Simulation summary

* β-Ga$_2$O$_3$ in C2/m, Li–Si defect pair (LiGa–SiGa), charge 0, spin 1/2, on the Ga site with 4 O at a mean 1.84 Å and the Ga site with 4 O at a mean 1.84 Å, about C1 symmetry, nucleus: Li with 4 O at 1.86 to 1.99 Å, part of the defect, 1.99 Å from the atom with the most spin: DD-PBE0 on HSE06 geometries isotropic ⁷Li hyperfine coupling a -3.03 MHz, axial ⁷Li hyperfine coupling b (A∥ = a + 2b) 2.73 MHz, quadrupole coupling eQVzz/h of ⁷Li 0.21 MHz, net spin on the atom (in its Voronoi cell) -0.004 electrons
* gas-phase reaction AlF3(py) → AlF3 + pyridine, py: pyridine: a collision-limit estimate on CCSD(T)//PBE0-D3(BJ) (remark: not checked against measurements) log10 of an upper bound on the high-pressure rate constant in s⁻¹ (200 °C) -1.5, log10 of an upper bound on the high-pressure rate constant in s⁻¹ (300 °C) 1.9
* HNMe2 adsorbed on fluorinated anatase TiO2(001), with 4.7 terminal F per nm², coverage 0.78 per nm², intact: ωB97M-V//r2SCAN+rVV10 (remark: not checked against measurements; the real surface's reconstruction is left out) adsorption energy (negative if bound) -1.61 eV
* ZrC in Fm-3m, (2 1 0) slab, 15.8 Å thick slab, stepped cut, 4.71 × 10.54 Å surface cell, topmost C atom: r²SCAN Bader charge -1.82 e, shortest C-Zr distance 2.212 Å
* oxygen interstitial defect in amorphous In-Ga-Zn oxide of metal composition In:Ga:Zn = 2:3:1, where the defect of charge 0 is a peroxide species, first O coordinated to Ga at 1.97 Å and In at 2.33 and 2.57 Å, second to In at 2.28 and 2.43 Å: r²SCAN (remark: a learned potential made the glass; not checked against measurements, and a related check on crystals missed; a single hole may be bound too weakly; one site in one model) transition level below conduction band (0/-1) 0.78 eV, transition level below conduction band (-1/-2) 1.24 eV, transition level above valence band (0/-1) 0.92 eV, transition level above valence band (-1/-2) 0.46 eV
* a 3-atom Co cluster on bare RuAl(110), lowest form found, unreacted with the surface: GGA-PBEsol (remark: the same calculation in r2SCAN+rVV10 missed its lab check) binding energy per atom against isolated adatoms (positive if bound) 0.13 eV, energy to detach one atom as an isolated adatom 0.42 eV, energy per atom relative to the bulk metal 0.97 eV, binding energy per atom against free atoms (positive if bound) 4.85 eV
* V_O–Cl complex near the interface of SiO$_2$ with Si$_3$N$_4$, 0.2 angstroms inside the Si$_3$N$_4$ (amorphous) from interface 1: TASK (remark: one site in one model; the defect moves or rebonds away from this site; the same calculation in HSE06 missed its lab check) transition level above valence band of amorphous Si3N4 (+1/-1) 1.42 eV
* thermal ALD of Ir on Ir(100) from Ir(CH2CHCH2)(CO)3, then O2, then H2, doses: 10 Pa for 2 s then 100 Pa for 10 s then 100 Pa for 10 s, with 5 s purges: a mean-field microkinetic model on r2SCAN+rVV10//rev-vdW-DF2 (worse than guessing on published processes) (remark: this model missed its lab check; the precursor already loosens a ligand as it lands; the model has no sink for the precursor's carbon, so any that stays limits growth; unlimited, CVD-like growth from an endless supply of gas, with solid C favoured) net Ir growth per cycle (400 °C) 45 atoms/nm²
* the aqueous equilibrium [Ru(C2H4NO2)(H2O)4]⁺ ⇌ [Ru(C2H4NO2)(OH)(H2O)3] + H⁺, ligand, in any protonation state: glycinate: r2SCAN-D4/SMD//B3LYP-D4 with 12 explicit outer waters (remark: the same calculation in ωB97M-V/SMD missed its lab check; the method's mean absolute error on like measurements is 2.6 log units) pKa at 25 °C 6.6
* amorphous In-Ga-Zn-O (In:Ga:Zn = 3:2:1), no defects: LAK ΔSCF on r2SCAN geometries (remark: such values missed their lab check; a learned potential made the glass) change in the mean binding-energy difference O 1s less Ga 2p (relative to crystalline β-Ga2O3, mean over 8 quenched samples) -0.34 eV, change in the mean binding-energy difference O 1s less Ga 2p (relative to crystalline β-Ga2O3, lowest of 8 quenched samples) -0.39 eV, change in the mean binding-energy difference O 1s less Ga 2p (relative to crystalline β-Ga2O3, highest of 8 quenched samples) -0.26 eV, scatter (1σ) of the change in the mean binding-energy difference O 1s less Ga 2p (over 8 quenched samples) 0.05 eV, change in the mean binding-energy difference O 1s less In 3d (relative to crystalline In2O3, mean over 8 quenched samples) 0.09 eV, change in the mean binding-energy difference O 1s less In 3d (relative to crystalline In2O3, lowest of 8 quenched samples) 0.00 eV
* Al(CH3CH(CH2)CH3)3 adsorbed on Al/Sc-terminated Al3Sc(111) precovered with 6.9 Cl per nm², 2.03 nm² cell: optB88-vdW//rev-vdW-DF2 (remark: the same calculation in rev-vdW-DF2 missed its lab check on clean surfaces) adsorption energy (negative if bound) -1.21 eV
* reaction (Cp)* → cyclo[CCHCHCHCH]* + H* on Al/Cu-terminated θ-CuAl2(101): harmonic transition-state theory on optB88-vdW//rev-vdW-DF2 (remark: the same calculation in rev-vdW-DF2 missed its lab check on barriers) log10 of the forward rate constant in s⁻¹ (200 °C) -1.4, log10 of the forward rate constant in s⁻¹ (300 °C) 1.2, log10 of the forward rate constant in s⁻¹ (400 °C) 3.0, log10 of the backward rate constant in s⁻¹ (300 °C, per site at unit coverages) 2.9
* α-Al$_2$O$_3$ in R-3c, Hf–vacancy defect pair (HfAl–VAl), charge-state-specific ground-state geometry: DD-r2SCAN (remark: not checked against measurements) lowest principal value of the elastic dipole (positive if it expands the crystal) (charge -2, Fermi level at the valence band top) 19.5 eV, middle principal value of the elastic dipole (positive if it expands the crystal) (charge -2, Fermi level at the valence band top) 21.2 eV, highest principal value of the elastic dipole (positive if it expands the crystal) (charge -2, Fermi level at the valence band top) 30.9 eV
* amorphous In-Ga-Zn-O (In:Ga:Zn = 1:3:6), Zn atom (bonded to 4 O; 4.00 Å from the defect) at an O vacancy (charge 0; the missing O was bonded to 1 In, 1 Ga and 2 Zn; nearest metals In at 1.6 Å, Ga at 1.9 Å, Zn at 2.1 Å, Zn at 2.1 Å and Zn at 3.5 Å): LAK on r2SCAN geometries (remark: such values missed their lab check; a learned potential made the glass) quadrupole coupling C_Q of ⁶⁷Zn 27.2 MHz
* Mo2C in Pbcn, F migration by the interstitial mechanism, in the slowest direction, along [100]: RPBE + harmonic transition-state theory on rescaled r2SCAN geometries and vibrations (remark: not checked against measurements) log10 of the diffusivity in m²/s (100 °C) -31.7, log10 of the diffusivity in m²/s (400 °C) -20.7, log10 of the diffusivity in m²/s (800 °C) -15.7, activation energy of diffusion (Arrhenius slope at 400 °C) 1.81 eV, log10 of the diffusion prefactor D0 in m²/s (400 °C) -7.1
* CaSi$_2$ in R-3m, silicon atoms randomly occupying calcium lattice sites, c = 6.1/100 per lattice site, or 18% relative to Ca sites only: GGA-PBEsol (remark: many defects may have changed form on relaxing; not fully relaxed) shortest distance from Ca to the nearest Ca 3.63 Å, shortest distance from Ca to the nearest Si 2.81 Å, shortest distance from Si to the nearest Si 2.32 Å
* single Zr adatom on the Hf(0001) surface: transition-state theory on PBEsol (remark: the same calculation in r2SCAN+rVV10 missed its lab check on barriers; only a scale, as the barrier is under 3 kT) rate per path of hopping in the easiest direction (25 °C) 2.8e+11 s⁻¹, rate per path of hopping in the easiest direction (100 °C) 3.9e+11 s⁻¹, rate per path of hopping in the easiest direction (250 °C) 5.6e+11 s⁻¹, rate per path of hopping in the easiest direction (400 °C) 6.9e+11 s⁻¹
* wurtzite GaN, Fe–vacancy defect pair (FeGa–VN), μ$_{tot}$(q = +3) = 5 μB, μ$_{tot}$(q = +2) = 4 μB, q = +2 in a metastable atomic configuration: HISS (remark: this method missed its lab check) transition level above valence band (+3/+2) 0.51 eV, transition level below conduction band (+3/+2) 3.55 eV
* Ir(hfac)(CO) + SiH$_2$Cl$_2$ → Ir(SiH$_2$Cl)(hfac)Cl(CO) (gas phase, oxidative addition), hfac: hexafluoroacetylacetonate: ωB97X-D3(BJ) reaction entropy at 298 K and 1 bar -176.3 J/(mol K), zero-point contribution to the reaction enthalpy 3.5 kJ/mol
* m-ZrO$_2$, N–N defect pair (NO–NO), q = +1, S = 1/2, 3-fold and 3-fold coordinated O sites with mean Zr–O distances of 2.09 and 2.09 Å, approximate C1 symmetry: HSE06 net spin on all the N atoms 0.83 electrons, net spin on all the O atoms 0.08 electrons, net spin on all the Zr atoms 0.09 electrons
* a single Ni adatom at an A step (with a square microfacet) of Ti(0001): transition-state theory on r2SCAN+rVV10 with PBEsol's prefactor (remark: this method missed its lab check on barriers; only a scale, as the barrier is under 3 kT) rate per path of hopping on the terrace (250 °C) 2.6e+11 s⁻¹, rate per path of hopping on the terrace (400 °C) 4.4e+11 s⁻¹
* HfF$_4$(100) facet, reaction Hf(NH2)2* + 2 F* → Hf vacancy + HfF2(NH2)2(g) at a top Hf atom (originally bonded to 6 F), 1.52 nm^2 surface supercell: r2SCAN+rVV10 (remark: not checked against measurements) desorption energy of the etch product 4.40 eV
* Cu in Fm-3m, ordered alloy with Mn on 1 of 16 Cu sites, neutral Cu15Mn cell of symmetry Im-3m, in tension along [110], other stresses relaxed: r²SCAN true tensile stress (at 8.1% tensile strain) 4.87 GPa, true tensile stress (at 8.8% tensile strain) 4.69 GPa, true tensile stress (at 10% tensile strain) 3.95 GPa
* orthorhombic Hf$_{0.5}$Zr$_{0.5}$O$_2$ capacitor with W(001) electrodes and 6.0 excess oxygen atoms per nm², Zr atom (bonded to 6 O at 2.07 to 2.25 Å and 1 F at 2.13 Å; bonded to the added F; 2.8 Å into the orthorhombic Hf0.5Zr0.5O2 from the electrode's outer plane that the polarization points towards) at F on O's site (2.4 Å into the orthorhombic Hf0.5Zr0.5O2 from the electrode's outer plane that the polarization points towards) in a stack: r2SCAN ΔSCF (remark: atoms' shifts narrowly missed their lab check; one small model of the interface; the stack has a lower, rebuilt form; a final state screened by an electron from the metal, up to 1 eV under the poorly screened one; the oxide's binding energies are probably too high) difference of the Zr 3d binding energy from that of gaseous ZrF4 (the solid's counted from the Fermi level, and the gas's from the vacuum level) -9.69 eV
* the gas-phase reaction Hf(MeCp)2(CH3)2 + cyclo[NHSiH2NHSiH2] → Hf(NHSiH2NHSiH2(cyclo[C(CH3)CHCHCHCH]))(MeCp)(CH3)2, second reactant: a molecular model of a silazane ring of two Si; surface modeled: silicon nitride: ωB97X-D3(BJ) (remark: the new group bends back onto the metal, which a surface may not allow) Hirshfeld charge on the Hf in the product 0.60 e, Hirshfeld charge on the Si at the reaction site in the product 0.38 e
* F-terminated amorphous HfO$_2$ (6.7 F nm⁻²), surface Hf atom (bonded to 4 O and 2 F, and to F of the adsorbate; 3.3 Å below the adsorbate-free surface's top heavy atom) beside intact adsorbed MoF6, adsorbed at a surface density of 0.84 × 10¹⁴ per cm²: r2SCAN on r2SCAN+rVV10 geometries (remark: one small patch, and a learned potential made the glass; the surface is metastable, as it has a lower form; a bond of the surface opens) Bader charge of Hf (ground state) 2.69 e, Bader charge of Hf (with the core hole, counting its charge) 2.87 e
* InGaZnO$_4$ quenched into the amorphous state at 3 K ps⁻¹, O atom (bonded to 2 In, 1 Ga and 1 Zn; to 1 In, 1 Ga and 1 Zn without the defect; 3.95 Å from the defect) at an O vacancy (charge +2; the missing O was bonded to 2 In and 1 Ga; nearest metals Ga at 2.3 Å, In at 2.5 Å, Zn at 2.6 Å, In at 2.9 Å and Zn at 3.2 Å): HSE06 on r2SCAN geometries (remark: such values missed their lab check; a learned potential made the glass; includes a lasting rearrangement of the glass) quadrupole coupling C_Q of ¹⁷O -2.20 MHz
* amorphous In-Ga-Zn oxide (In:Ga:Zn = 10:1:1), In atom (bonded to 6 O at 2.09 to 2.40 Å) (the lower in coupling of 2 such), defect-free, quenched sample 6: HSE06 on r2SCAN geometries (remark: such values missed their lab check, which had only other elements; a learned potential made the glass) quadrupole coupling C_Q of ¹¹⁵In -151 MHz
* α-cristobalite SiO2(101) with 4.9 single silanols per nm², band of the Si-O stretch of OH bonded to Si (mixed with the bend of OH bonded to Si; motion of the slab's own bonds; the lower in wavenumber of 2 such; 2 modes per cell) at the reacting site before the step O-SiMe3* + AlMe2(OiPr) → O-AlMe(OiPr)* + SiMe4 (earlier: SiMe3(NMe2) binds at O-H and loses NMe2 as HNMe2), 1.6 nm² cell: GGA-PBEsol (remark: not checked against measurements; rough, from few k-points) infrared intensity (per cell, summed over both in-plane directions) 140 km/mol
* wurtzite ZnO, S–vacancy defect pair (SO–VO), μ$_{tot}$(q = +2) = 0 μB, μ$_{tot}$(q = +1) = 1 μB, q = +1 in a metastable atomic configuration: HSE06 (remark: one charge is never the lowest (negative U); such energies were too low in their lab check) vertical photoionization energy (electron release from charge +1) 1.87 eV, vertical emission energy if radiative (hole capture at charge +1) 0.67 eV
* the transition state of the gas-phase protolysis SiH(N(CH3)2)3 + HBr → SiHBr(N(CH3)2)2 + HN(CH3)2, singlet path, step 2 of 2: ωB97X-D3(BJ) Si-N distance (bond that the reaction breaks) 1.98 Å, Si-N Mayer bond order (bond that the reaction breaks) 0.68, H-Br distance (bond that the reaction breaks) 2.35 Å, H-Br Mayer bond order (bond that the reaction breaks) 0.09, Si-Br distance (bond that the reaction forms) 2.63 Å, Si-Br Mayer bond order (bond that the reaction forms) 0.63
* W in Pm-3n, Os diffusion via vacancies, substituting for W, as a complex with a vacant W site: r²SCAN Bader charge of Os (in the lowest state) -1.35 e, magnetic moment of Os (in the lowest state) 0 μB, relaxation volume (in the lowest state) -8.8 Å³, shortest Os-W distance (in the lowest state) 2.73 Å